Calculated properties

1. InNbO4 [P2/c], (010) surface: r2SCAN meta-GGA E_vac − E_VBM 7.30 eV
2. Y2IrO6 [P2_1/c]: r2SCAN+rVV10 cell volume per atom 12.7 Å³ per atom